Compound & System & Functional & Remark & D_0 [eV] \\
\hline
gas-phase dissociation InMe2(PH3) → InMe2 + PH3 & - & r2SCAN-D4//ωB97X-D3(BJ) & not checked against measurements & 0.28 \\
the gas-phase dissociation La(SMe)3 → La(SMe)2 + SMe & - & ωB97M-V//ωB97X-D3(BJ) & not checked against measurements & 3.90 \\
gas-phase dissociation SiMe(NMe2)2 → Si(NMe2)2 + CH3 & - & CCSD(T)//ωB97X-D3(BJ) & not checked against measurements & 1.69 \\
gas-phase dissociation AlMe(NEt2) → Al(NEt2) + CH3 & - & PBE0-D3(BJ)//ωB97X-D3(BJ) & not checked against measurements & 1.74 \\
cleavage of the WOF$_3$(AsH$_3$)–F bond in gas-phase WOF$_4$(AsH$_3$) & - & B2GP-PLYP-D3(BJ)//ωB97X-D3(BJ) & not checked against measurements & 5.16 \\
the gas-phase dissociation Zr(OMe) → Zr + OCH3 & - & r2SCAN-D4//ωB97X-D3(BJ) & not checked against measurements; an atom's spin-orbit lowering may be too small & 4.69 \\
gas-phase dissociation TeHMe → TeH + CH3 & - & CCSD(T)//ωB97X-D3(BJ) & not checked against measurements & 2.17 \\
the gas-phase dissociation CO(OH)2 → HOCO + OH & parent molecule: carbonic acid & CCSD(T)//ωB97X-D3(BJ) & not checked against measurements & 4.77 \\
gas-phase dissociation WO(NMe2) → W(NMe2) + O & - & r2SCAN-D4//ωB97X-D3(BJ) & not checked against measurements & 7.79 \\
gas-phase dissociation CH3CO → CH2=C=O + H & parent molecule: acetyl radical & PBE0-D3(BJ)//ωB97X-D3(BJ) & not checked against measurements & 1.78 \\
Ir–H bond in gas-phase IrH & - & CCSD(T)//ωB97X-D3(BJ) & not checked against measurements; includes a large, rough spin-orbit shift & 3.06 \\
the gas-phase dissociation AsH(OH) → As(OH) + H & - & B2GP-PLYP-D3(BJ)//ωB97X-D3(BJ) & not checked against measurements & 2.73 \\